Simulation summary

Within PBEsol+DMFT, Co1 N2 Ti4 Zn1 (Amm2) is found to have a maximum long-time d-shell magnetic moment in the paramagnetic phase of 0.229 μ_B, a largest unscreened (instantaneous) d-shell local moment of 1.612 μ_B and a quasi-particle mass in units of the bare band mass of 1.280. Within PBEsol+DMFT, C11b Ti2Pd (under uniaxial strain of -2.25% in the [100] direction) is found to have a maximum long-time d-shell magnetic moment in the paramagnetic phase of 0.108 μ_B, a largest unscreened (instantaneous) d-shell local moment of 1.663 μ_B and a quasi-particle mass in units of the bare band mass of 1.174. Ag1 Ni7 (Fm-3m) was studied in PBEsol+DMFT, where its maximum long-time d-shell magnetic moment in the paramagnetic phase equals 0.372 μ_B, its largest unscreened (instantaneous) d-shell local moment equals 1.037 μ_B and its quasi-particle mass in units of the bare band mass equals 2.562. Within PBEsol+DMFT, Al1 Cu1 Rh1 Ti1 (F-43m) is found to have a maximum long-time d-shell magnetic moment in the paramagnetic phase of 0.164 μ_B, a largest unscreened (instantaneous) d-shell local moment of 1.588 μ_B and a quasi-particle mass in units of the bare band mass of 1.132.